{"formula": "(101) face of alpha-cristobalite SiO2 carrying 4.9 hydroxyls per square nanometre as single silanols", "case": "W atom (in F4W; bonded to 4 F, and to 2 O of the surface) of the adsorbed product of the step O-H* + O-WF5* → (O)2WF4* + HF (earlier: WF6 binds at O-H and loses F as HF), coverage 0.61 × 10¹⁴ cm⁻²", "xc": "HSE06 ΔSCF on r2SCAN+rVV10 geometries", "remark": "not checked against measurements; the product may have lower forms; less sure, as electrons probably drifted into a level that the hole pulls down; less sure for a transition metal in a compound", "core-level W 4f7/2 binding-energy shift (relative to W bonded to 6 F in gaseous WF6) [eV]": -2.30}